{"formula": "ordered Sn0.25Ge0.75", "sg": "P-4m2", "case": "dilute germanium-site boron", "xc": "r2SCAN", "enthalpy of solution at saturation [eV]": 1.12, "ΔV [Å³ per solute atom]": -25.1}
{"formula": "LaTe2S", "sg": "Cmcm", "xc": "r²SCAN+rVV10", "mean atomic volume [Å3/atom]": 28.7}
{"formula": "Y3CuO6", "sg": "P-1", "case": "yttrium-site hafnium, Wyckoff site 1a, x = 0, y = 0, z = 0", "xc": "r²SCAN with HSE06 band edges", "remark": "further charges may be stable", "unpaired-spin count for q = +1": 0.00, "unpaired-spin count for q = 0": 1}
{"formula": "NaLi2CuBr4", "sg": "I-42m", "case": "antisite lithium on the copper sublattice, in equilibrium with the competing phases the host would decompose into", "xc": "r²SCAN+rVV10 with HSE06 band edges", "remark": "Its formation energy is below zero at every Fermi level, so either the crystal takes up this defect in bulk, or a competing phase that would limit it isn't listed", "E_form (EF at midgap) [eV]": -0.12}
{"formula": "cubic K3Sb", "sg": "Fm-3m", "case": "(110) surface, ending in K3Sb over K3Sb", "xc": "r²SCAN+rVV10", "energy of filled surface states above the top of the valence band [eV]": 0.27, "bulk CBM minus lowest unoccupied surface-state energy [eV]": 0.38, "azimuthally averaged tensile surface stress [N/m]": 0.2}
{"formula": "MgSO4", "sg": "Pnma", "case": "magnesium-site vanadium", "xc": "HSE06", "(+/2+) thermodynamic transition level above the valence band edge [eV]": 0.75, "(+/2+) thermodynamic transition level below the conduction band edge [eV]": 7.09, "(0/+) thermodynamic transition level above the valence band edge [eV]": 3.21, "(0/+) thermodynamic transition level below the conduction band edge [eV]": 4.63, "(-/0) thermodynamic transition level above the valence band edge [eV]": 7.61, "(-/0) thermodynamic transition level below the conduction band edge [eV]": 0.23}
{"formula": "Na2PdP2O7", "sg": "C2/c", "case": "oxygen-site carbon, 8f (0.11, 0.22, 0.01), growth conditions giving the lowest defect formation energy", "xc": "r²SCAN with HSE06 band edges", "formation energy (charge +2, Fermi level at VBM) [eV]": 5.67, "formation energy (charge +1, Fermi level at VBM) [eV]": 5.52, "formation energy (charge 0, Fermi level at VBM) [eV]": 6.86, "formation energy (charge -1, Fermi level at VBM) [eV]": 9.76}
{"formula": "RbNiBr3 (10-10) surface", "sg": "P63/mmc", "case": "top layer RbBr, then 2 Br", "xc": "r²SCAN+U+rVV10", "azimuthally averaged tensile surface stress [N/m]": 0.0}
{"formula": "NaCa2Si3O8(OH)", "sg": "P-1", "case": "hydrogen vacancy", "xc": "r²SCAN with HSE06 band edges", "no-phonon line energy for electron trapping by the defect in charge state 0 [eV]": 4.90, "lattice relaxation energy for electron capture by the 0 charge state [eV]": 1.33, "mean energy of the phonons coupled to electron capture by a center of charge 0 [meV]": 84, "lower bound on the Huang–Rhys factor S for electron capture in charge state 0": 15.7, "classical NMP barrier (e⁻ capture, initial charge state 0) [eV]": 2.41, "PL peak position for radiative electron capture by the 0 charge state [eV]": 3.58}
{"formula": "Pd(AsF6)2", "sg": "P-1", "xc": "r²SCAN+rVV10", "net magnetic moment μ [μ_B/atom]": 0.00}
{"formula": "Hf2Ge0.5Ga0.5", "sg": "I4/mcm", "case": "random substitutional alloy", "xc": "r2SCAN", "mixing energy per atom (ΔE_mix) [meV/atom]": -10.1, "interaction parameter Ω [eV per shared site]": -0.121, "D_calc [g/cc]": 12.22, "excess volume over the linear Vegard interpolation between end members [%]": 0.0}
{"formula": "MnCr2O4 (100) surface", "sg": "Fd-3m", "case": "top layer half a layer of Mn, then 2 O", "xc": "r²SCAN+U", "vertical relaxation of surface manganese (negative towards the centre of the slab) [angstrom]": -1.18}
{"formula": "BaMgCoF6 (111) surface", "sg": "C2/c", "case": "top layer F, then Ba, from the bulk band edges", "xc": "HSE06", "ionization potential [eV]": 6.20}
{"formula": "wurtzite GaN", "sg": "P63mc", "case": "complex formed by an interstitial lithium atom and gallium-site manganese", "xc": "HSE06", "E_bind (positive means attraction) for Mn_Ga⁺ + Li_i⁺ → (Mn_Ga–Li_i)²⁺ [eV]": -0.26, "E_bind (positive means attraction) for Mn_Ga⁰ + Li_i⁺ → (Mn_Ga–Li_i)⁺ [eV]": 0.14, "E_bind (positive means attraction) for Mn_Ga⁻ + Li_i⁺ → (Mn_Ga–Li_i)⁰ [eV]": 0.64}
{"formula": "Mg2GeO4", "sg": "Pnma", "case": "germanium-site antimony", "xc": "r²SCAN with HSE06 band edges", "PL FWHM (300 K, hole capture, initial charge 0) [eV]": 0.77}
{"formula": "InGa2Te3", "sg": "C2/m", "case": "tellurium vacancy, 4i Wyckoff site with reduced coordinates (0.47, 0, 0.68)", "xc": "r²SCAN+rVV10 with HSE06 band edges", "PL FWHM (300 K, hole capture, initial charge -1) [eV]": 0.32}
{"formula": "CdGaAsS", "sg": "R3m", "case": "neutral sulfur vacancy, sulfur-rich environment", "xc": "r2SCAN", "formation energy of the unrelaxed defect [eV]": 3.68, "variation of the total magnetic moment [Bohr magnetons]": 0.0}
{"formula": "BaTa2O6", "sg": "P-31m", "case": "barium vacancy, optimal growth conditions for forming the defect", "xc": "r²SCAN with HSE06 band edges", "E_form (EF at midgap) [eV]": 1.06}
{"formula": "Co4Pt", "sg": "I4/m", "case": "(110) surface, ending in Co over Co and Pt", "xc": "r2SCAN", "surface energy per unit area [J/m²]": 2.47}
{"formula": "CsSeCN", "sg": "Pnma", "case": "interstitial hydrogen atom", "xc": "r²SCAN+rVV10 with HSE06 band edges", "unpaired-spin count for q = +1": 0.00, "unpaired-spin count for q = 0": 1, "unpaired-spin count for q = -1": 0.00}
{"formula": "As2O5", "sg": "P41212", "case": "interstitial hydrogen atom, in equilibrium with the competing phases the host would decompose into", "xc": "r²SCAN with HSE06 band edges", "remark": "further charges may be stable", "formation energy (charge +1, Fermi level at VBM) [eV]": -1.77}
{"formula": "AgCrSnS4 (110) surface", "sg": "Imma", "case": "top layer half a layer of Ag, then S, from the bulk band edges", "xc": "HSE06", "electron affinity [eV]": 4.83}
{"formula": "Bi2GaO5 (001) surface", "sg": "C2/c", "case": "top layer Bi, then O", "xc": "r2SCAN", "surface energy per unit area [J/m²]": 0.54}
{"formula": "Hf2Ta2Al3 (10-11) surface", "sg": "P6/mmm", "case": "top layer half a layer of Al, then Ta", "xc": "r2SCAN", "azimuthally averaged tensile surface stress [N/m]": 2.5}